Compound	Symmetry	System	Theory	Result
Cu2F8InNi	Cmmm, No. 65	-	rev-vdW-DF2	highest spin moment of any atom 1.635 μB
AgO6V2	P-1, No. 2	-	HLE17	highest spin moment of any atom 0.391 μB
C16H28CuN2O2	C2/c	-0.75% biaxial strain in the (100) plane	r2SCAN+D4	highest spin moment of any atom 0.614 μB
Cl6Mn2Pb	P-31m, No. 162	uniaxially strained by -2% along [0001]	DFT-LDA	highest spin moment of any atom 4.257 μB; magnetocrystalline anisotropy energy (positive for an easy axis) -0.045 meV per atom; MAE density (easy axis if positive) -0.292 MJ/m³; orbital part of the moment on the most strongly magnetic element 0.009 μB